Simulation summary

| formula | space group | method | remark | result |
|---|---|---|---|---|
| MgHfRh2 | Fm-3m | r²SCAN | - | high-frequency edge of the phonon DOS 318 1/cm; phonon band centre 182 1/cm; equivalent Debye temperature for the first phonon frequency moment 349 K; largest frequency gap in the phonon band structure 110 1/cm; ZPVE 33.8 meV/atom; cv at 298 K 0.227 J/(g K) |
| monoclinic K₂MgSn₂S₆ | C2/m, no. 12 | r2SCAN+rVV10 | - | high-frequency edge of the phonon DOS 364 1/cm; highest longitudinal-optic mode frequency at the Brillouin zone centre 364 1/cm; phonon band centre 195 1/cm; equivalent Debye temperature for the first phonon frequency moment 375 K; largest frequency gap in the phonon band structure 0 1/cm; ZPVE 36.3 meV/atom |
| orthorhombic CrAsSe₃ | Pnma, no. 62 | r2SCAN+rVV10 | - | high-frequency edge of the phonon DOS 290 1/cm; highest longitudinal-optic mode frequency at the Brillouin zone centre 289 1/cm; phonon band centre 164 1/cm; equivalent Debye temperature for the first phonon frequency moment 314 K; largest frequency gap in the phonon band structure 0 1/cm; ZPVE 30.4 meV/atom |
| Sc3GaO | Cmcm | r²SCAN | - | high-frequency edge of the phonon DOS 400 1/cm; phonon band centre 232 1/cm; equivalent Debye temperature for the first phonon frequency moment 445 K; largest frequency gap in the phonon band structure 18 1/cm; ZPVE 43.1 meV/atom; cv at 298 K 0.504 J/(g K) |
| hexagonal NaBaP | P-62m, no. 189 | r2SCAN+rVV10 | - | high-frequency edge of the phonon DOS 262 1/cm; highest longitudinal-optic mode frequency at the Brillouin zone centre 262 1/cm; phonon band centre 141 1/cm; equivalent Debye temperature for the first phonon frequency moment 271 K; largest frequency gap in the phonon band structure 14 1/cm; ZPVE 26.2 meV/atom |
| Ba2YSe3 | C2/m | r2SCAN+rVV10 | - | high-frequency edge of the phonon DOS 175 1/cm; phonon band centre 116 1/cm; equivalent Debye temperature for the first phonon frequency moment 222 K; largest frequency gap in the phonon band structure 0 1/cm; ZPVE 21.5 meV/atom; cv at 298 K 0.242 J/(g K) |
| rhombohedral NiPt(BO₃)₂ | R-3, no. 148 | r2SCAN+U | - | high-frequency edge of the phonon DOS 1356 1/cm; highest longitudinal-optic mode frequency at the Brillouin zone centre 1353 1/cm; phonon band centre 560 1/cm; equivalent Debye temperature for the first phonon frequency moment 1075 K; largest frequency gap in the phonon band structure 276 1/cm; ZPVE 104.2 meV/atom |
| monoclinic LiBH₄·H₂O | P2₁/c, no. 14 | r2SCAN+rVV10 | - | high-frequency edge of the phonon DOS 3623 1/cm; highest longitudinal-optic mode frequency at the Brillouin zone centre 3623 1/cm; phonon band centre 1089 1/cm; equivalent Debye temperature for the first phonon frequency moment 2089 K; largest frequency gap in the phonon band structure 1079 1/cm; ZPVE 202.6 meV/atom |
| hexagonal NdPO₄ | P6₂22, no. 180 | r²SCAN | - | high-frequency edge of the phonon DOS 1156 1/cm; highest longitudinal-optic mode frequency at the Brillouin zone centre 1156 1/cm; phonon band centre 466 1/cm; equivalent Debye temperature for the first phonon frequency moment 893 K; largest frequency gap in the phonon band structure 319 1/cm; ZPVE 86.6 meV/atom |
| orthorhombic Bi₂CuIrO₈ | Cmmm, no. 65 | r²SCAN | may be too low, without LO-TO splitting | high-frequency edge of the phonon DOS 688 1/cm |
| monoclinic VP₂O₇ | P2₁, no. 4 | r2SCAN+U | - | high-frequency edge of the phonon DOS 1261 1/cm; highest longitudinal-optic mode frequency at the Brillouin zone centre 1261 1/cm; phonon band centre 528 1/cm; equivalent Debye temperature for the first phonon frequency moment 1012 K; largest frequency gap in the phonon band structure 126 1/cm; ZPVE 98.1 meV/atom |
| trigonal Ge₃Te₂Se | P3m1, no. 156 | r2SCAN+rVV10 | - | high-frequency edge of the phonon DOS 193 1/cm; phonon band centre 110 1/cm; equivalent Debye temperature for the first phonon frequency moment 211 K; largest frequency gap in the phonon band structure 0 1/cm; ZPVE 20.4 meV/atom; cv at 298 K 0.264 J/(g K) |